Computed values

HSE06 on r2SCAN geometries run on amorphous Ga-Zn mixed oxide with a molar Ga-to-Zn ratio of 5:1, Ga atom (bonded to 5 O; 2.96 Å from the defect) at an O vacancy (charge +2; the missing O was bonded to 3 Ga and 1 Zn; nearest metals Ga at 1.9 Å, Ga at 2.3 Å, Zn at 2.5 Å, Ga at 2.8 Å and Ga at 3.0 Å) (remark: such values missed their lab check; a learned potential made the glass; includes a lasting rearrangement of the glass) finished: quadrupole coupling C_Q of ⁷¹Ga = -14.6 MHz
r2SCAN with semicore states run on amorphous In-Ga mixed oxide with a molar In-to-Ga ratio of 1:5, Ga atom (bonded to 4 O at 1.81 to 1.94 Å), defect-free, quenched sample 5 (remark: such values missed their lab check; a learned potential made the glass) finished: quadrupole coupling C_Q of ⁷¹Ga = 26.8 MHz